Calculations on Ni-site S in the Σ5 (310)/[001] symmetric tilt GB of NiAl with the CsCl structure (1.29 solute atoms per nm²) with RPBE (remark: not checked against measurements) yield an E<sub>seg</sub> (best site, relative to the matching site in bulk NiAl, negative if bound) of -1.54 eV.